First-principles data

1. cubic ordered Cs$_{0.75}$Rb$_{0.25}$Au [Im$\bar{3}$m, #229]: PET-MAD-S 1.6 (machine-learned potential) shear modulus (Hill average) 7.85 GPa, Young's modulus (Hill average) 19.47 GPa, highest zone-centre vibration of the computed cell 71.10 cm⁻¹, energy of mixing from CsAu and RbAu in the Pm-3m structure 4.567 meV/atom, Poisson's ratio (Hill average) 0.240, longitudinal speed of sound in a polycrystal 1.805 km/s
2. trigonal ordered AlSe$_{0.75}$S$_{0.25}$ [P3m1, #156], $\mathrm{Cd_{Al}}$ (site 4 of 4), 1 in 16: r2SCAN+D3(BJ) lattice constant a 3.728 Å, lattice constant c 16.14 Å, mean distance from the doped site to its 4 nearest neighbours 2.613 Å, change in volume per atom 0.429 %
3. CaI2 [Pnnm], (001) surface, 9.1 Å film: r2SCAN meta-GGA ionization potential 6.52 eV
4. ilmenite-type ZnTiO3 [R-3], (0001) surface, 4.6 Å film: PET-OMat-S (machine-learned potential) surface energy 0.55 J/m²